We ran HSE06-D3(BJ)//r²SCAN+rVV10 on the reaction Si3H8(g) → SiH(SiH3)2* + H* (dissociative adsorption; SiH(SiH3)2 goes to the Sn atom and H to the Ge atom) at neighbouring atoms of two dimers in one row (bare Ge and bare Sn) on clean germanium (001) surface with a 2×1 reconstruction (slab model with a 2.56 nm² lateral cell) (remark: not checked against measurements) and found that its binding energy before reaction (negative if bound) is -1.06 eV. We ran ωB97M-V//ωB97X-D3(BJ) on the gas-phase dissociation RhCp(NCMe) → RhCp + MeCN (NCMe: acetonitrile) (remark: not checked against measurements) and found that its D_0 is 1.31 eV. We ran r2SCAN on migration of sulfur in the plane of the coincidence interface between Rh(111) and the Ti-terminated (111) face of TiN (16:13 coincidence cell, rotation angle 13.9°, TiN strained by -0.4% and -0.4%) (remark: this method missed its lab check; an idealized interface) and found that its activation energy for migration of the S interstitial or interstitialcy along [-101] is 1.94 eV and its activation energy for migration of the S interstitial or interstitialcy along [1-21] is 1.94 eV. We ran HSE06 on B_{C}–B_{C} in cubic carbon (C) (Fd-3m, No. 227) (charge -1, spin 1/2, about D3d symmetry, nucleus: C with 4 C at 1.53 to 1.55 Å, 2.44 Å from the atom with the most spin, mean of 6 alike) and found that its isotropic ¹³C hyperfine coupling constant is 18.8 MHz, its anisotropic ¹³C HFC A_aniso (A∥ = A_iso + 2A_aniso) is 3.86 MHz, its net spin within the atom's Voronoi cell is 0.028 electrons, its local s-channel spin population (PAW-sphere projection) is 0.003 electrons and its site-projected net spin of p character (PAW sphere) is 0.019 electrons. When Hf_{Al}–Sc_{Al} in aluminum nitride (AlN) (charge +1, atom: Hf with 4 N at 2.01 to 2.04 Å, part of the defect) is calculated with r²SCAN ΔSCF (remark: such values missed their lab check, which had only other elements; the frozen core may make Hf's shifts 10 to 20% too large), the Hf 4f core-level shift with respect to Hf_Al in the +1 charge state is -0.11 eV, the initial-state Hf 4f binding-energy shift with respect to the Hf_Al defect with charge +1 is -0.10 eV and the core-hole screening contribution to the Hf 4f binding-energy shift with respect to substitutional Hf_Al with charge +1 is -0.01 eV. We ran HISS on an S vacancy with 2 H atoms added near the interface between amorphous HfO₂ and monolayer MoS₂ (interface 1, 1.5 Å deep in the monolayer MoS₂) (remark: one site in one model; one charge is only metastable; its depth differs with its charge; the same calculation in HSE06 missed its lab check) and found that its trap energy above the valence band of 1L MoS₂, 0/-1 transition is 2.53 eV and its trap energy above the valence band of 1L MoS₂, -1/-2 transition is 2.97 eV. When Ga_ad on free-standing ML 2H-MoS₂ is calculated with dielectric-dependent range-separated hybrid r²SCAN (remark: depends on the cell's size; such values missed their lab check), the (1+/0) thermodynamic transition level above the valence band edge is 1.98 eV, the (1+/0) thermodynamic transition level below the conduction band edge is 0.78 eV and the vacuum-aligned ε(+1/0) is -4.68 eV. We ran r²SCAN on HSE06 geometries on Li_{Ga}–V_{N} in gallium nitride (GaN) (charge 0, spin 1/2, about Cs symmetry, nucleus: Ga with 3 N at 1.89 to 1.90 Å, 3.47 Å from the atom with the most spin) (remark: this charge is never the stable one) and found that its ⁶⁹Ga quadrupole coupling constant is 81.8 MHz and its net spin within the atom's Voronoi cell is 0.148 electrons. When La_{Ca}–Hᵢ in cubic calcium fluoride (CaF₂) (Fm-3m, No. 225) (charge 0, C4v symmetry, atom: the defect's H, with 1 La, 8 F and 3 Ca as neighbours) is calculated with r2SCAN, the ω_E (stiffest axis, all other atoms clamped) is 1089 1/cm, the Einstein-oscillator wavenumber ν̃_E for one atom vibrating along its second-stiffest axis in an otherwise rigid lattice is 951 1/cm and the Einstein wavenumber along the softest principal axis (all other atoms fixed) is 943 1/cm. When the CH₃CHCH₂* → CH₂CHCH₂* + H* elementary reaction on Si-terminated PtSi ((011) facet, axes b < a < c) with an Si precoverage of 15.8 per nm² (slab area 1.58 × 10⁻¹⁴ cm² per cell) is calculated with harmonic transition-state theory on r²SCAN+rVV10//rev-vdW-DF2 (remark: the same calculation in rev-vdW-DF2 missed its lab check on clean surfaces' barriers; the surface itself rearranges; the barrier may be too high, as the path starts above the reactants' lowest state; the search may have missed a lower arrangement of the layer), the log10 of the forward rate constant in s⁻¹ at 200 °C is -7.4, the log10 of the forward rate constant in s⁻¹ at 300 °C is -3.7 and the log10 of the forward rate constant in s⁻¹ at 400 °C is -1.1. When a 4-atom Sn cluster on 4H-SiC(0001), with one H on each top Si atom (lowest form found, unreacted with the surface) is calculated with rev-vdW-DF2 (remark: the same calculation in r2SCAN+rVV10 missed its lab check; a cluster changed between flat and heaped in this method), the binding energy per atom relative to isolated adatoms (positive = bound) is 1.94 eV, the energy cost of splitting off one atom as an isolated adatom is 3.25 eV and the splitting energy into 2-atom + 2-atom adsorbed clusters is 3.79 eV. When Cu diffusion via vacancies in cubic gold (Au) (Fm-3m, No. 225) (substitutional on the Au site, paired with V_Au) is calculated with r2SCAN (remark: not checked against measurements), the 3D migration barrier is 0.51 eV, the energy of the highest solute–vacancy exchange transition state above the lowest-energy solute–vacancy pair is 0.51 eV and the solute–vacancy binding energy (positive = attractive) is 0.01 eV. We ran optB88-vdW//rev-vdW-DF2 on Ni(CH2CHCH2)2 adsorbed on Ni/Si-terminated NiSi(010) (axes b < a < c) (remark: the same calculation in rev-vdW-DF2 missed its lab check; some starts fell apart, so it may be short-lived) and found that its adsorption energy E_ads (negative = bound) is -3.36 eV and its formation energy relative to Ni(s), CH₄(g) and H₂(g) is 3.91 eV. We ran r2SCAN on an ordered alloy formed by replacing 1 out of every 16 Mo atoms with Zr in molybdenum (Mo) (Im-3m, No. 229) (uncharged Mo₁₅Zr ordered cell, symmetry Pm-3m, pulled along [100] under uniaxial stress) and found that its volume change at 12.5% tensile strain is 5.3 %, its volume change at 15% tensile strain is 5.8 % and its volume change at 17.5% tensile strain is 6.1 %. When SiCl₂I₂_ad → SiClI₂_ad + Cl_ad on the (010) facet of ScSi terminated by both Sc and Si (axis lengths c < a < b) is calculated with harmonic transition-state theory on r²SCAN+rVV10//rev-vdW-DF2 (remark: the same calculation in rev-vdW-DF2 missed its lab check on barriers; a lower path, on which other bonds change too, may exist; it probably has a faster way to split; only an estimate, as no saddle converged; a reactant or product has no intact minimum), the 300 °C reverse rate constant per site at unit coverages, log10(k/s⁻¹) is -24.0. When a C atom (bonded to H and 2 C) of intact adsorbed Ir(acac)3 on bare Ir(111) (coverage 0.63 per nm²) is calculated with r²SCAN on r²SCAN+rVV10 geometries (remark: a charge-transfer final state, so the main line may lie higher), the Bader charge on C in the core-hole state, including the charge of the hole is -1.26 e and the Bader electrons gained by the adsorbate upon core-hole creation (overestimates the charge transfer) is 0.79. When a Ga atom (neighbours O at 1.87, 1.87 and 1.93 Å; H at 1.54 Å; nearest metal In at 2.93 Å; 1.54 Å from the defect) at an O vacancy holding one H (charge 0; as H on metal; the missing O was bonded to 2 In and 1 Ga; nearest metals In at 2.0 Å, Ga at 2.2 Å, Ga at 2.9 Å, In at 3.3 Å and In at 3.6 Å) in amorphous In-Ga oxide (In:Ga = 3:1) is calculated with HSE06 on r²SCAN geometries (remark: not checked against measurements; a learned potential made the glass; it may ionize in a larger cell; this method's Ga and In couplings were 30 to 70% too small in two measured radicals; the isotropic part lacks core polarization; this form is never the stable one in HSE06), the a_iso for ⁶⁹Ga is 132 MHz, the principal ⁶⁹Ga hyperfine coupling constant of smallest magnitude is 126 MHz, the ⁶⁹Ga hyperfine principal value (intermediate in magnitude) is 126 MHz and the principal ⁶⁹Ga HFCC (largest in magnitude) is 145 MHz. When Be_{B}–Si_{B} in cubic boron arsenide (F-43m, No. 216) (charge 0, atom: Si with 4 As at 2.26 to 2.29 Å, part of the defect) is calculated with HSE06 ΔSCF on r²SCAN geometries (remark: such values missed their lab check; one k-point can split like atoms by about 0.3 eV; the frozen core may make Si's shifts 10 to 20% too large), the Si 2p core-level shift with respect to Si_B in the +1 charge state is -0.43 eV. We ran PBEsol on rutile-structured TiO₂ with 1 lutetium substituted for titanium and 1 interstitially incorporated hydrogen per 16 formula units (lowest-energy config. found, stress σ = 0, s.g. P1) (remark: not checked against measurements; the rutile cell can't hold a distortion that may lower it) and found that its lowest non-acoustic phonon frequency at the gamma point (49-atom cell, LO-TO splitting omitted) is 49 1/cm and its maximum zone-center optical frequency ω_max for the 49-atom cell excluding LO-TO splitting is 3260 1/cm. When gaseous BMeCl (name: chloro(methyl)boron) is calculated with G0W0@ωB97X-D3(BJ)//ωB97X-D3(BJ) (remark: not checked against measurements), the binding energy of occupied level 7, counted from the highest, with levels of like energy grouped is 14.9 eV, the binding energy of occupied level 8, counted from the highest, with levels of like energy grouped is 15.1 eV, the binding energy of occupied level 9, counted from the highest, with levels of like energy grouped is 16.3 eV, the binding energy of occupied level 10, counted from the highest, with levels of like energy grouped is 16.7 eV, the binding energy of occupied level 11, counted from the highest, with levels of like energy grouped is 23.3 eV and the binding energy of occupied level 12, counted from the highest, with levels of like energy grouped is 26.0 eV. We ran transition-state theory with Eckart tunneling on ωB97M-V//ωB97X-D3(BJ) on the gas-phase protolysis Pt(MeCp)(CH3)2F + HF → Pt(MeCp)(CH3)F2 + CH4 (remark: this method missed its lab check on rates; part of the path wasn't followed, so the barrier may be higher) and found that its log10 k at 100 °C (high-pressure limit, k in cm³ molecule⁻¹ s⁻¹) is -35.1, its log10 k at 200 °C (high-pressure limit, k in cm³ molecule⁻¹ s⁻¹) is -30.4, its log10 k at 300 °C (high-pressure limit, k in cm³ molecule⁻¹ s⁻¹) is -27.4 and its log10 k at 400 °C (high-pressure limit, k in cm³ molecule⁻¹ s⁻¹) is -25.2. When an interstitial P atom beneath the Rh(111) surface (P areal density 1.8 nm⁻², energetically preferred site between 2.15 and 4.3 Å deep) is calculated with rev-vdW-DF2, the Δr_max (host atoms) is 0.37 angstrom and the energy penalty for host lattice deformation is 2.54 eV. When the point defect N_{O} in alpha-gallium oxide (1×10²⁰ cm⁻³ defects in the +5 charge state, N displaced on relaxation into an interstitial–vacancy-like pair, without phonon–carrier scattering) is calculated with PBEsol (partly with r²SCAN force constants) + T-matrix and Boltzmann transport (remark: the same calculation in r2SCAN missed its lab check on dopants that give free carriers; the defect's scattering is probably a little low), the 300 K lattice thermal conductivity k_⊥c is 9.49 W/(m·K) and the lattice contribution to the thermal conductivity in the c direction at 300 K is 10.2 W/(m·K). When K on Ta's site in amorphous Ru37Ta37N26 (mean over sites) is calculated with r2SCAN (remark: not checked against measurements; a learned potential made the glass; some hops differ from the host atom's; only 2 sites gave a value; sites were chosen for an easy hop of the host's atom), the binding energy to a neighboring Ta vacancy (positive = attractive) is 0.15 eV.